Calculated properties

The point defect Sn_{Al} in NiAl [Pm-3m] was studied in GGA-PBEsol (remark: not checked against measurements), where its formation energy relative to the most stable Sn site in the extreme Ni-rich limit, where a native defect has zero formation energy equals 0.00 eV, its formation energy relative to the most stable Sn site in the extreme Al-rich limit, where a native defect has zero formation energy equals 0.00 eV and its formation energy above that of the most favorable Sn site, for chemical potentials at the middle of their allowed range equals 0.00 eV.
The point defect Sn_{Al} in RuAl [Pm-3m] was studied in GGA-PBEsol (remark: not checked against measurements), where its formation energy relative to the most stable Sn site in the extreme Ru-rich limit, where a native defect has zero formation energy equals 0.00 eV, its formation energy relative to the most stable Sn site in the extreme Al-rich limit, where a native defect has zero formation energy equals 0.22 eV and its formation energy above that of the most favorable Sn site, for chemical potentials at the middle of their allowed range equals 0.00 eV.